DFT results

Lu₃NiGa₂InGe₂ in Amm2
functional: r²SCAN
formation energy: -0.6 eV/atom

Sc₂Zr₂SeS₅ in Pm
functional: SCAN
remark: doubtful: it includes the strain energy of another functional's geometry
formation energy: -1.9 eV/atom

Ti₅NbAl₆ in Immm
functional: r2SCAN+SOC
remark: doubtful: it includes the strain energy of another functional's geometry
formation energy: -0.5 eV/atom

Ag₂GaBO₄ in I4̄
functional: r²SCAN
formation energy: -1.5 eV/atom

Ta3Nb4N7 in I4/mmm
functional: optB88-vdW
remark: doubtful: it includes the strain energy of another functional's geometry
formation energy: -1.2 eV/atom

CaTa₃O₈ in Cm
functional: MACE-MPA-0 (machine-learned potential)
formation energy: -3.0 eV/atom

YAM in P2₁/c
functional: LDA
formation energy: -3.7 eV/atom

Cu₇GaAl₄ in P1̄
functional: r²SCAN
formation energy: -0.2 eV/atom

Zr₄NbGa₃ in I4/mcm
functional: HSE06
formation energy: -0.6 eV/atom

BaPb₅HfO₈ in Immm
functional: HSE06
formation energy: -1.7 eV/atom

Sr₂Rh₃AgSb₄ in P4̄m2
functional: mBEEF
remark: doubtful: it includes the strain energy of another functional's geometry
formation energy: -0.8 eV/atom

KCuH₂ in C2/m
functional: MACE-MPA-0 (machine-learned potential)
formation energy: -0.2 eV/atom